TASK predicts that chalcopyrite MgSiN2 [I-42d] has a calculated excess of the least direct gap over the band gap in TASK of 0.22 eV.

TASK gives MgZnO2 [P6_3/mmc] a calculated excess of the least direct gap over the band gap in TASK of 0.00 eV.

TASK predicts that LiGa2AsS2 [I-4m2] has a calculated excess of the least direct gap over the band gap in TASK of 0.00 eV.

TASK gives chalcopyrite BeCN2 a calculated excess of the least direct gap over the band gap in TASK of 0.00 eV.

TASK gives TiSn2O4 [P42/mbc] a calculated excess of the least direct gap over the band gap in TASK of 0.05 eV.

TASK predicts that InGaSeS2 [Cmc21] has a calculated excess of the least direct gap over the band gap in TASK of 0.14 eV.

TASK predicts that Li2TiO2 [P31m] has a calculated excess of the least direct gap over the band gap in TASK of 0.12 eV.

TASK predicts that MgZnSe2 [P-4m2] has a calculated excess of the least direct gap over the band gap in TASK of 0.00 eV.